DFT results

[r2SCAN meta-GGA] Mo5 O72 Se1 Y36 in P-1, #2: formation energy = -3.51 eV/atom
[r2SCAN meta-GGA] β-zirconium monosilicide: formation energy = -0.98 eV/atom; vs expt.: ZrSi (phase not stated): formation enthalpy = -35.4 kcal/mol (298 K)